First-principles data

compound, system, theory, remark, result
CH2OH* ⟶ CHOH* + H* at the Si-terminated (011) facet of PtSi (lattice constants b < a < c), -, RPBE//rev-vdW-DF2, not checked against measurements, energy of reaction with all species adsorbed separately 0.46 eV
bare Co(0001), "reaction [C2H5O]* + Ru(EtCp)2 → EtCp* + [C2H5O]Ru(EtCp) (Ru(EtCp)2 = bis(ethylcyclopentadienyl)ruthenium) at a full inhibitor layer of ethanol (bound by EtOH → C2H5O* + ½ H2; 5.4 per nm²), 1.47 nm² cell", rev-vdW-DF2//r2SCAN+rVV10, not checked against measurements, "reaction energy before product desorption, relative to the separated reactants 2.13 eV; reaction energy between isolated reactants and isolated products 2.62 eV"
bare (0001) face of ruthenium, "reaction HfCpCl3 → Hf(C5H5)Cl2* + Cl* (HfCpCl3 = trichloro(cyclopentadienyl)hafnium) at a full inhibitor layer of acetylacetone (enol) (bound by Hacac → C5H7O2* + ½ H2; 2.5 per nm²), less one molecule per cell,, A = 1.57 nm² per cell", r2SCAN+rVV10, "not checked against measurements; the inhibitors move aside, over an unknown barrier", "reaction energy before product desorption, relative to the separated reactants -1.98 eV"
Si(100)-(2×1):Cl with one Cl per dimer atom, "reaction Cl* + PH3 → PH2* + HCl, A = 1.18 nm² per cell", rev-vdW-DF2//r2SCAN+rVV10, not checked against measurements; the gaseous product is hardly bound there, "reaction energy before product desorption, relative to the separated reactants 0.70 eV"
SiHCH2CHCH2* → SiCH2CHCH2* + H* on Co/Si-terminated CoSi(100), -, RPBE//rev-vdW-DF2, not checked against measurements, energy of reaction with all species adsorbed separately 0.22 eV
elementary step CH2* + O* → CH* + OH* on W(110), -, rev-vdW-DF2, not checked against measurements, energy of reaction with all species adsorbed separately 0.40 eV
elementary step Ir(cyclo[C(CHCH3)CHCHCHCH])(ads) → Ir(ads) + cyclo[C(CHCH3)CHCHCHCH](ads) on the Ir(111) surface, -, RPBE//rev-vdW-DF2, this method puts whole depositions too far uphill, energy of reaction with all species adsorbed separately 0.49 eV
Al(CH3)2F* → Al(CH3)2* + F* on Mo(110), -, RPBE//rev-vdW-DF2, this method puts whole depositions too far uphill; a pose with a barely broken bond is lower, energy of reaction with all species adsorbed separately 0.42 eV
"SiH3N(CH3)2* → N(CH3)2* + SiH3* on TiSi(210) (Si-term., b < c < a)", -, rev-vdW-DF2, not checked against measurements, energy of reaction with all species adsorbed separately 0.11 eV
bare TiN(100), "reaction MoCl5 → MoCl4* + Cl* at a full inhibitor layer of methanethiol (bound by MeSH → CH3S* + ½ H2; 6.2 per nm²), 1.78 nm² cell", optB88-vdW//r2SCAN+rVV10, not checked against measurements; other bonds change too, "reaction energy before product desorption, relative to the separated reactants -2.27 eV"
the reaction CO2* → CO* + O* on Ru/Si-terminated CsCl-type RuSi(110), -, r2SCAN+rVV10//rev-vdW-DF2, not checked against measurements, energy of reaction with all species adsorbed separately -1.20 eV
the reaction MoO(NH)Cl2* → Mo(NH)Cl2* + O* on Mo/N-terminated β-Mo2N(001), -, r2SCAN+rVV10//rev-vdW-DF2, this method puts whole depositions too far uphill, energy of reaction with all species adsorbed separately 1.02 eV
reaction Al(acac)(CH3)* → Al(CH3)* + acac* on Cu(111), acac: acetylacetonate, r2SCAN+rVV10//rev-vdW-DF2, this method puts whole depositions too far uphill, energy of reaction with all species adsorbed separately 1.78 eV
reaction Al(N(CH3)2)2(Cp)* → Al(N(CH3)2)2* + (Cp)* on Al-terminated θ-CuAl2(001), -, r2SCAN+rVV10//rev-vdW-DF2, this method puts whole depositions too far uphill, energy of reaction with all species adsorbed separately 0.06 eV
"MoSi2(10-11) surface reaction CH2CHCHCH* → CHCHCHCH* + H* (hexagonal crystal structure, Si-terminated slab)", -, r2SCAN+rVV10//rev-vdW-DF2, not checked against measurements, energy of reaction with all species adsorbed separately -0.24 eV
"Rh(CH2CHCH2)(CO)2* → Rh(CH2CCH2)(CO)2* + H* step on the Si-terminated RhSi(011) slab (MnP prototype, axes b < a < c)", -, rev-vdW-DF2, this method puts whole depositions too far uphill, energy of reaction with all species adsorbed separately -0.11 eV
reaction Ta((CH3)3CN)(N(CH3)2)(NH)* → Ta((CH3)3CN)(N(CH3)2)N* + H* on N-terminated ε-TaN(10-11), -, RPBE//rev-vdW-DF2, this method puts whole depositions too far uphill, energy of reaction with all species adsorbed separately -0.11 eV
"dried a-SiO2 with strained, exposed Si sites and 1.4 free OH/nm²", "reaction O-H* + RuO4 → O-RuO3(OH)*, A = 1.45 nm² per cell", r2SCAN+rVV10, not checked against measurements; one patch of a glass that a learned potential made; the slab has a lower form, "reaction energy before product desorption, relative to the separated reactants 0.38 eV"
HfO2 in the amorphous state, "reaction Hf-O + H2O → Hf-OH + H-O of one molecule with one Hf-O bond, one representative bond of length 2.21 Å between the attacked Hf (bound to 6 O) and the departing O (bound to 4 Hf, at 92°, 97° and 121° to the bond)", rev-vdW-DF2 on r2SCAN+rVV10 geometries, the same calculation in r2SCAN+rVV10 missed its lab check on reaction energies; a learned potential made the glass; other bonds change too; the search is unsure in glasses with a metal, "energy change on reaction, starting from the free gas and the gas-free glass (negative when favoured) 1.22 eV"
CH3C(CH2)NC(CH3)NC(CH2)CH3* → CH3C(CH2)NC(CH3)NCCH3* + CH2* on Ni-terminated δ-Ni2Si(100) (b < a < c), -, rev-vdW-DF2, not checked against measurements, energy of reaction with all species adsorbed separately 1.23 eV
the reaction CH2CO* + O* → CHCO* + OH* on Rh(111), -, rev-vdW-DF2, not checked against measurements, energy of reaction with all species adsorbed separately 0.12 eV
elementary step Si2Cl6_ad → 2 SiCl3_ad on Si-terminated CoSi2(111), -, optB88-vdW//rev-vdW-DF2, not checked against measurements, energy of reaction with all species adsorbed separately -1.53 eV
amorphous Si3N4 with 4.3 NH2 and 4.3 NH per nm², "reaction C11H19O2* + H* → Hthd at a full inhibitor layer of 2,2,6,6-tetramethyl-3,5-heptanedione (enol) (bound by Hthd + NH2* → C11H19O2* + NH3; 1.7 per nm²), 1.16 nm² cell", HSE06-D3(BJ)//r2SCAN+rVV10, r2SCAN+rVV10 missed its lab check on layers' densities and losses; its edge-sharing tetrahedra may be unusually reactive; one patch of a glass that a learned potential made; the slab has a lower form, ΔE_r (gaseous product desorbed) 4.00 eV
the reaction CH3CH2CH2CH3* → CH3CH2CH2CH2* + H* on Si-terminated C54-TiSi2(111), -, optB88-vdW//rev-vdW-DF2, not checked against measurements, energy of reaction with all species adsorbed separately 0.23 eV